{"formula": "Ni2Si", "sg": "Pnma, no. 62", "case": "boron at an interstitial site (B_i), energetically preferred site, relative to α-B (rhombohedral)", "xc": "PBEsol on rescaled r²SCAN geometries", "remark": "not checked against measurements", "solution energy E_sol excluding zero-point energy [eV]": 2.07}
{"formula": "Al2Pt", "sg": "Fm-3m, no. 225", "case": "substitutional cobalt impurity at the platinum site (Co_Pt)", "xc": "optB86b-vdW on r²SCAN geometries", "remark": "not checked against measurements", "solution energy of Co relative to bulk Co and bulk Pt [eV]": 1.81}